Simulation summary

| Formula | Space group | System | Functional | Average Fermi velocity [×10⁵ m/s] |
|---|---|---|---|---|
| La$_2$Ni$_5$C$_3$ | P4/mbm | r²SCAN geometry | r2SCAN with spin–orbit coupling | 1.90 |
| nickel antimonide sulfide (NiSbS) | P2$_1$3 | r²SCAN geometry | HSE06 | 4.66 |
| MoAl$_4$ | Cm | structure optimized with r2SCAN, axes chosen so that b > a > c | LAK | 3.16 |
| YRh3Si2 | P6/mmm | r2SCAN structure | PBEsol | 8.06 |
| KNi$_2$In$_9$ | P6/mmm | r²SCAN geometry | HSE06 | 8.46 |
| CaBe2Ge2-type YIr$_2$Si$_2$ | - | r²SCAN geometry | LAK | 5.43 |
| Pd$_5$InAs | P4/mmm | r²SCAN geometry | LAK | 6.97 |
| HfNi$_4$P$_2$ | P4$_2$/mnm | r²SCAN geometry | LAK | 2.89 |